Task: estimate the PBEsol+U result for N substituting for O (site 7 of 8) in Hf2ZrTiO8 in Pm (12.5% N).
Answer: theoretical widest gap near the Fermi level 1.904 eV and theoretical gap between filled and empty levels 0.000 eV

Task: estimate the HSE06 result for a neutral P self-interstitial (P_i) in Ba4P2S in I41/amd, No. 141 (28-atom cell).
Answer: theoretical widest gap near the Fermi level 1.019 eV and theoretical gap between filled and empty levels 0.000 eV

Task: estimate the mBEEF result for ordered Sn0.25Si0.75 in P1, No. 1.
Answer: theoretical widest gap near the Fermi level 0.758 eV and theoretical gap between filled and empty levels 0.758 eV

Task: estimate the HSE06+D3(BJ) result for Sb2S3 in P-1.
Answer: theoretical widest gap near the Fermi level 2.311 eV and theoretical gap between filled and empty levels 2.311 eV
Measurements on Sb2S3 (antimonite, Pnma) find a band gap of 1.7 eV.

Q: What does LDA give for Na substituting for Mg in Mg2RuH4 in Cmcm (1 in 16)?
A: The theoretical widest gap near the Fermi level is 0.680 eV and the theoretical gap between filled and empty levels is 0.000 eV.

Task: estimate the DSH result for CdMg3O7Zn3 in R3m, No. 160.
Answer: theoretical widest gap near the Fermi level 3.415 eV and theoretical gap between filled and empty levels 3.415 eV

Task: estimate the OFR2 result for a S substitutional on F (S_F) (6-fold site) in AuCs2F6Na in I4/mmm, No. 139 (1 in 18).
Answer: theoretical widest gap near the Fermi level 2.085 eV and theoretical gap between filled and empty levels 0.488 eV

Q: What does HSE06 give for Ag2F6Mn in C2/m, No. 12 (remark: doubtful)?
A: The theoretical widest gap near the Fermi level is 3.320 eV, the theoretical gap between filled and empty levels is 3.320 eV and the largest spin moment on one atom is 2.694 μB.

Task: estimate the r2SCAN result for a Lu substitutional on Pt (Lu_Pt) (site 1 of 3) in PtS in P42/m, No. 84 (1 in 16).
Answer: theoretical widest gap near the Fermi level 0.317 eV and theoretical gap between filled and empty levels 0.000 eV
As measured, undoped PtS (P42/mmc) has an optical gap of 0.8 eV (298 K).

Q: What does PBEsol give for a Sn substitutional on As (Sn_As) in AsH6NO4 in I-42d, No. 122 (1 in 4) (remark: doubtful: it relaxed to a cell whose proportions differ from the given one's by over 8%)?
A: The theoretical widest gap near the Fermi level is 3.818 eV and the theoretical gap between filled and empty levels is 0.000 eV.

Q: What does N12 give for O7SrV3 in Pmmn, No. 59?
A: The theoretical widest gap near the Fermi level is 0.730 eV and the theoretical gap between filled and empty levels is 0.730 eV.

Task: estimate the PBEsol result for Ba2PdSe in R-3m, No. 166.
Answer: theoretical widest gap near the Fermi level 0.746 eV and theoretical gap between filled and empty levels 0.746 eV